First-principles data

1. Ca2SeS [P4/nmm]: r2SCAN energy offset between the first and second valence bands 0.00 eV
2. Zn₂AuPt [#47]: r2SCAN hyperbolic bandwidth 0.00 eV, mean interband ε″ (800–2500 nm) 22
3. Bi₂PdHf₆ [#189]: r2SCAN Bi 6p orbital occupancy per atom 3.5, DOS-weighted average of E − E_F over occupied Bi 6p states -3.95 eV
4. UCs₂I₄F₂ [#12]: r2SCAN+U hole effective mass along b 1.6 m_0, valence-band hole effective mass at an angle of 24° to the reciprocal axis c* 2.9 m_0, effective mass of holes in the [101̄] direction 6.2 m_0
5. Ca2HfRh5Si2 [P4/mbm]: r2SCAN formation energy from the elements -0.89 eV per atom
6. PtPb₂F₈ [#12]: HSE06 calculated bandgap 3.37 eV
7. NiPrSi₂ [#63]: r2SCAN free-carrier plasma frequency 4.55 eV, Fermi velocity v_F (rms) 5.76 ×10⁵ m/s, product of resistivity and mean free path 14.8 ×10⁻¹⁶ Ω m², lowest Drude plasma frequency 3.52 eV, largest principal plasma frequency 5.14 eV, resistivity–mean free path product along the best axis 12.1 ×10⁻¹⁶ Ω m²
8. Pt4AgB [C2/c]: r2SCAN average QTAIM atomic volume of Pt 16.8 Å³, average QTAIM atomic volume of Ag 15.0 Å³, average QTAIM atomic volume of B 5.0 Å³